Calculated properties

GaN, sulfur substitutional on nitrogen adjacent to a gallium vacancy defect (SN–VGa), charge -1, spin 1/2, about C1 symmetry, nucleus: Ga with 4 N at 1.92 to 1.95 Å, 1.94 Å from the atom with the most spin / DD-PBE0 on HSE06 geometries / ⁶⁹Ga nuclear quadrupole coupling eQV_zz/h 12.1 MHz / spin density integrated over the atom's Voronoi cell -0.002 electrons
beta-Ga2O3 (C2/m, No. 12), zirconium substitutional on gallium adjacent to the oxygen self-interstitial (Zr(Ga)–O(i)), charge 0, spin 1/2, on the Ga site with 6 O at a mean 2.00 Å, about C1 symmetry, nucleus: Ga with 4 O at 1.83 to 1.89 Å, 2.38 Å from the atom with the most spin / DD-PBE0 on HSE06 geometries (remark: this charge is never the stable one) / ⁶⁹Ga nuclear quadrupole coupling eQV_zz/h 27.4 MHz / spin density integrated over the atom's Voronoi cell -0.006 electrons